According to an optimally tuned hybrid (PBE-based, with a spin-orbit correction), SnHf$_{2}$O$_{6}$ (Pbcn) has a calculated energy difference ΔE$_{g}$ between the smallest direct and fundamental band gaps using the optimally tuned (OT) hybrid of 0.00 eV.